DFT results

Crystal & Symmetry & Case & Theory & Remark & Result \\
\hline
Rb3Cu2HgF9 & C2 & - & r²SCAN+U & - & EFG tensor eigenvalue V$_{zz}$ for Hg -4.85 ×10²¹ V/m²; mercury electric field gradient (EFG) asymmetry parameter 0.99 \\
triclinic strontium metagermanate & No. 2 & As substitutional on Ge (As$_\text{Ge}$), 2i site, fractional coordinates 0.24, 0.2, 0.86, growth regime where this defect forms most readily & r²SCAN with HSE06 band edges & - & ΔH$_f$ (E$_F$ = E$_{VBM}$ + E$_g$/2) 0.20 eV \\
orthorhombic Mn$_2$RhAu & No. 47 & - & r2SCAN & - & EFG tensor eigenvalue V$_{zz}$ for Au -16.4 ×10²¹ V/m²; gold electric field gradient (EFG) asymmetry parameter 0.56; Au quadrupolar coupling magnitude 217 MHz; highest pure quadrupole resonance frequency of gold 114 MHz \\
monoclinic Rb$_2$SrP$_2$O$_6$ & No. 12 & at 300 kelvin & r2SCAN & - & κ$_L$ along a 1.9 W/(m K); b-axis lattice thermal conductivity 1.6 W/(m K); c-axis lattice thermal conductivity 1.7 W/(m K) \\
monoclinic Fe$_2$Rh$_6$Pd & No. 12 & - & r²SCAN + spin-orbit coupling & - & magnetocrystalline anisotropy constant 0.95 MJ/m³; magnetocrystalline energy 0.36 meV per magnetic atom \\
fluorite-type RaF$_2$(111) covered by CrB-type TaB(010) & - & - & r²SCAN+rVV10 with HSE06 band edges & this method failed a lab check: a barrier's change between two metals on one substrate & Schottky barrier to the conduction band 2.67 eV; Schottky barrier to the valence band 5.13 eV \\
monoclinic In$_3$AsP$_2$ & No. 9 & - & r²SCAN+rVV10 & - & rms displacement of P along the a axis at 298 K 0.096 Å; rms displacement of P along the b axis at 298 K 0.096 Å; square root of the c-axis mean-square displacement (MSD) of P at 298 K 0.096 Å \\
tetragonal CoRh$_4$Ir$_4$ & No. 139 & - & r2SCAN & - & EFG tensor eigenvalue V$_{zz}$ for Ir -5.25 ×10²¹ V/m²; iridium electric field gradient (EFG) asymmetry parameter 0.27; Ir quadrupolar coupling magnitude 104 MHz; highest pure quadrupole resonance frequency of iridium 52.4 MHz \\
tetragonal Y$_5$Os$_4$Ge$_{10}$ & No. 127 & - & r2SCAN & - & EFG tensor eigenvalue V$_{zz}$ for Os -9.32 ×10²¹ V/m²; osmium electric field gradient (EFG) asymmetry parameter 0.85; Os quadrupolar coupling magnitude 194 MHz; highest pure quadrupole resonance frequency of osmium 108 MHz \\
monoclinic calcium pyrovanadate & No. 12 & Cl substitutional on O (Cl$_\text{O}$), 2c position, (x, y, z) = (0, 0, 0.5), growth chemical potentials minimizing the defect's E$_{form}$ & r²SCAN with HSE06 band edges & further charges may be stable & ΔH$_f$ (E$_F$ = E$_{VBM}$ + E$_g$/2) 0.57 eV \\
orthorhombic ordered Mg$_{0.5}$Zn$_{0.5}$O & No. 26 & conduction-band electrons & PBEsol on HSE06 bands & - & 300 K drift mobility 180 cm2/V·s; μ$_w$ (300 K) 32 cm2/V·s; carrier diffusion coefficient at room temperature 4.7 cm²/s; transport lifetime τ$_{tr}$ at room temperature 34 fs; acoustic-mode share of the electrical resistance to the nearest 5 per cent 35; highest model-predicted power factor (PF) at room temperature 4.3 μW/(cm K²) \\
orthorhombic BaIrH$_5$ & No. 33 & - & r2SCAN & - & Ir quadrupolar coupling magnitude 561 MHz; highest pure quadrupole resonance frequency of iridium 283 MHz \\
CuInSeS & I212121 & holes & HSE06 + spin-orbit coupling & - & thermoelectric power at room temperature and a carrier density of 1e+18 cm⁻³ 541 μV K⁻¹; thermoelectric power at room temperature and a carrier density of 1e+19 cm⁻³ 347 μV K⁻¹; thermoelectric power at room temperature and a carrier density of 1e+20 cm⁻³ 176 μV K⁻¹; thermoelectric power at room temperature and a carrier density of 1e+21 cm⁻³ 66 μV K⁻¹ \\
monoclinic C$_{14}$H$_{12}$BF$_2$NO$_2$ & No. 9 & - & r²SCAN+rVV10 shifted to the HSE06 gap & - & Abbe number V$_d$ 5.2 \\
rhombohedral SrAl$_2$Sb$_2$O$_7$ & No. 155 & - & r2SCAN & - & square root of the c-axis mean-square displacement (MSD) of Sr at 298 K 0.094 Å; rms thermal displacement of Sr atoms normal to the c axis at 298 K 0.101 Å; square root of the c-axis mean-square displacement (MSD) of Al at 298 K 0.095 Å; rms thermal displacement of Al atoms normal to the c axis at 298 K 0.083 Å; square root of the c-axis mean-square displacement (MSD) of Sb at 298 K 0.090 Å; rms thermal displacement of Sb atoms normal to the c axis at 298 K 0.090 Å \\
trigonal potassium tellurate(IV) & No. 147 & Nb substitutional on Te (Nb$_\text{Te}$), at the chemical potential limit most favorable to the defect & r²SCAN with HSE06 band edges & - & ΔH$_f$ (E$_F$ = E$_{VBM}$ + E$_g$/2) 1.46 eV \\